Crystal & Space group & System & Method & Remark & Result \\
\hline
Y2Rh2Zn & C2/c & (010) surface, 10.6 Å film & HSEsol & - & computed energy band gap 0.00 eV \\
CaPS$_{3}$ & - & two-dimensional crystal & r2SCAN+D3(BJ)-ATM & - & conduction band minimum below the vacuum level 3.91 eV \\
Mg2V2O7 & C2/m & neutral O vacancy (2-fold site), 33-atom cell, from the pure elements & r2SCAN & - & formation enthalpy 3.52 eV \\
Tl$_{2}$PdHgCl$_{6}$(100) surface & No. 12 & 10.3 Å slab & MACE-MPA-0 (machine-learned potential) & - & specific surface energy 0.06 J/m2 \\
ordered Hg$_{0.75}$Zn$_{0.25}$S & No. 215 & neutral Zn$_{i}$, 32 atoms/cell & HSE06 & - & computed largest gap near E$_{F}$ 1.016 eV; computed HOMO-LUMO gap 1.016 eV \\
LaAsP & P21/c & Ge substituting for As, 12.5% Ge & PBEsol & - & computed HOMO-LUMO gap 0.000 eV \\
W3MoC4 & - & (100) film, about 7 Å thick ({11-20} on the underlying hexagonal axes), with Nb for the outermost Mo & HSE06 & doubtful & density of states N(E) averaged over approximately E$_{F}$ ± 0.2 eV 0.323 states/eV per atom \\
ScRhNi$_{4}$ & No. 216 & - & SCAN+rVV10 & - & density of states N(E) averaged over approximately E$_{F}$ ± 0.4 eV 1.128 states/eV per atom; spin polarization ratio near the Fermi energy -54.23 %; max. atomic spin moment m$_{s}$ 0.619 μB \\
Rb$_{2}$ZrCl$_{4}$Br$_{2}$(010) surface & No. 12 & 10.9 Å slab & PBEsol & - & specific surface energy 0.07 J/m2 \\
K$_{3}$F$_{2}$Br(100) surface & No. 71 & 10.7 Å slab & PBEsol & - & E$_{vac}$ − E$_{VBM}$ 4.88 eV \\
Cd$_{2}$Hg$_{2}$ZnSe$_{5}$ & No. 119 & S$_{Se}$ (next to 2 Cd and 2 Zn), 20% S substitution & r2SCAN+SOC & - & computed largest gap near E$_{F}$ 0.246 eV; computed HOMO-LUMO gap 0.246 eV \\
BaMg$_{3}$Ga$_{2}$ & No. 2 & neutral V$_{Mg}$ (next to 3 Ga and 6 Mg), 36 atoms/cell & r2SCAN & - & density of states N(E) averaged over approximately E$_{F}$ ± 0.4 eV 0.493 states/eV per atom \\
Ba$_{2}$Pt$_{6}$GaAs & No. 166 & - & PBEsol & - & bulk modulus K 117 GPa \\
Fe5CoNi4 & P4/mmm & (110) surface, 5.2 Å film & HSE06 & - & density of states N(E) averaged over approximately E$_{F}$ ± 0.2 eV 0.231 states/eV per atom; max. atomic spin moment m$_{s}$ 3.422 μB \\
Y$_{5}$HfP$_{6}$ & No. 12 & - & PBEsol & - & density of states N(E) averaged over approximately E$_{F}$ ± 0.4 eV 0.173 states/eV per atom; Voigt–Reuss–Hill shear modulus 69.13 GPa; Hill-averaged Young's modulus 169.0 GPa; VRH Poisson's ratio 0.222; polycrystalline longitudinal sound velocity 6.030 km/s; transverse elastic wave velocity in the polycrystal 3.604 km/s \\
hafnium monosilicide & No. 15 & - & r2SCAN & - & density of states N(E) averaged over approximately E$_{F}$ ± 0.4 eV 0.286 states/eV per atom; Voigt–Reuss–Hill shear modulus 102.7 GPa; Hill-averaged Young's modulus 253.9 GPa; VRH Poisson's ratio 0.237; polycrystalline longitudinal sound velocity 5.409 km/s; transverse elastic wave velocity in the polycrystal 3.177 km/s \\